Calculated properties

When rock-salt CaO (space group Fm-3m, No. 225) is calculated with PBEsol, the ρ is 3.419 g cm⁻³, the average nearest-neighbour interatomic distance is 2.388 Å, the cell parameter a is 4.776 Å and the average O-site bond length (6 nearest neighbors) is 2.388 Å. Measurements on it find a density of 3.3 g/cm³ (298 K) and a = 4.81 Å (face-centred cubic).

When TaSbO5 (space group Cmcm, No. 63) is calculated with PBE, the cell parameter a is 7.527 Å, the length of lattice vector b is 9.312 Å, the lattice parameter c is 7.515 Å, the ρ is 4.826 g cm⁻³, the average nearest-neighbour interatomic distance is 1.909 Å and the shortest center-to-vertex distance in the Sb coordination polyhedron is 1.898 Å.

When MgAlCH (space group P4/mmm) (+1.5% uniaxial strain along [110]) is calculated with PBEsol (remark: without LO-TO splitting), the highest-frequency Γ mode without LO–TO splitting is 939 cm⁻¹.

When Zn3S2Se (space group P3m1, No. 156) (biaxially strained by +1.2% in the (0001) plane) is calculated with Stillinger-Weber (force field), the V/N is 21.1 Å³/atom.

When a 2D sheet of CuSnO2 is calculated with PBE, the cell parameter a is 3.844 Å, the average nearest-neighbour interatomic distance is 2.031 Å and the thickness t measured between outermost atomic centres is 1.541 Å.

When Al4Ga3Sb5As2 (space group R3m, No. 160) is calculated with PET-OMat-S (machine-learned potential), the elastic tensor component C44 is 26.06 GPa, the ν_VRH is 0.254, the calculated Vickers hardness (empirical relation) is 4.414 GPa, the longitudinal sound velocity v_l (polycrystalline) is 4.445 km s⁻¹, the transverse sound velocity v_t of the polycrystalline aggregate is 2.552 km s⁻¹ and the θ_D from elastic constants is 276.5 K.

When GeC (space group F-43m, No. 216) (cell parameters taken from SiC) is calculated with LDA, the harmonic average of the effective mass of holes over crystal directions is 0.379 m_0.

When FePt2Ni9 (space group Cmmm, No. 65) is calculated with EAM (force field), the modulus of rigidity (Hill average) is 71.83 GPa and the VRH Young's modulus is 192.1 GPa.